DFT results

CaYPS (space group P4/mmm), -0.8% biaxial strain in the (100) plane; MACE-MPA-0 (machine-learned potential); energy relative to the unstrained cell: 1.284 meV/atom; mean in-plane stress, positive in tension: -1.129 GPa
Mg2NiCd2Zn (space group F222), -1% uniaxial strain along [100]; PET-OMat-S (machine-learned potential); energy relative to the unstrained cell: 0.397 meV/atom; uniaxial stress, positive in tension: -0.699 GPa
SrInGe (space group Pnma), +3% uniaxial strain along [100], other dimensions held; MACE-MPA-0 (machine-learned potential); energy relative to the unstrained cell: 4.427 meV/atom; uniaxial stress, positive in tension: 1.640 GPa
MoCo2B4 (space group Immm), -1.5% biaxial strain in the (010) plane; PET-MAD-S 1.6 (machine-learned potential); energy relative to the unstrained cell: 7.109 meV/atom; mean in-plane stress, positive in tension: -9.508 GPa